First-principles data

Co4MoNb5 (space group P4/mmm) / SevenNet-l3i5 (machine-learned potential) / Hill shear modulus: 27.17 GPa / Young's modulus (Voigt–Reuss–Hill average): 77.91 GPa / elastic stiffness coefficient c11: 217.6 GPa / elastic stiffness coefficient c12: 190.1 GPa / elastic stiffness coefficient c13: 169.7 GPa / elastic stiffness coefficient c33: 276.3 GPa
BiCuBaS3 (space group P21/m), uniaxial strain ∥ [010]: +1.5% / r²SCAN (remark: doubtful) / hole effective mass (harmonic mean over directions): 1.723 m₀
Ga2Co2La (space group P4/nmm) / GGA-PBEsol / lowest optical-branch frequency at the BZ center (negative for an imaginary mode): 60.94 cm-1
Ga5Y4Ge (space group C2/m) / GGA-PBEsol / electronic DOS in a window of about ±0.2 eV centered on the Fermi energy: 0.766 states/eV per atom
Au9MnNb2 (space group P4/mmm) / r²SCAN (remark: doubtful) / volume: 17.8 A^3/atom
CoFe7 (space group Fm-3m) / r²SCAN (remark: doubtful) / volume: 12.0 A^3/atom
MnRhNiZn (space group Pmmm) / GGA-PBEsol / E_form: -0.19 eV/atom
CdTlKSiS4 (space group I222) / HSE / volume: 24.9 A^3/atom
NbTi3CN2 (space group Imm2) / PET-OMat-S (machine-learned potential) (remark: without LO-TO splitting) / highest-frequency Γ mode without LO–TO splitting: 668 cm-1
Mg2Ta2O7 (space group Fd-3m) / r²SCAN / density: 6.557 g cm⁻³ / average distance from each atom to its closest neighbor: 2.025 Å / lattice parameter a: 10.19 Å / ⟨d⟩ from the Mg site to its 2 NNs: 2.207 Å
Zr3Ba4O10 (space group I4/mmm) / r²SCAN / E_form: -3.56 eV/atom
Zr3S4SeTe (space group P3m1) / r2SCAN-L / electronic DOS in a window of about ±0.2 eV centered on the Fermi energy: 0.212 states/eV per atom